{"compound": "CaSn3O4", "system": "two-dimensional crystal, on the lattice of PbSn3O4", "method": "GGA-PBE", "theoretical Eg^dir [eV]": 1.722}
{"compound": "Fe4Co2PtNi", "space_group": "C2/m", "system": "-2% biaxial strain in the (001) plane", "method": "PET-OMat-S (machine-learned potential)", "mean atomic volume [Å³ per atom]": 11.6}
{"compound": "InGa3Se2S2", "space_group": "P3m1", "system": "+2.4% biaxial strain in the (10-10) plane", "method": "PBE+D3(BJ)", "hole effective mass (harmonic mean over directions) [m₀]": 0.293, "strain energy [meV/atom]": 4.894, "mean biaxial stress (tension positive) [GPa]": 1.400}
{"compound": "Hf4ZrCN4", "space_group": "Imm2", "method": "GGA-PBEsol", "electronic density of states near the Fermi level (within about 0.2 eV) [states/eV per atom]": 0.281}
{"compound": "SrEuSn3", "space_group": "Pnna", "method": "PBE+U", "total magnetic moment per atom [μB/atom]": 1.45}
{"compound": "RbP2BiSe6", "space_group": "P2_1", "method": "GGA-PBE", "mean atomic volume [Å³ per atom]": 30.5}
{"compound": "In6GaSb2As5", "space_group": "R3m", "method": "PBE+D4", "theoretical bandgap [eV]": 0.00}
{"compound": "TiVGe4", "space_group": "F222", "system": "-1.6% uniaxial strain along [100]", "method": "rev-vdW-DF2", "electronic density of states near the Fermi level (within about 0.2 eV) [states/eV per atom]": 0.455}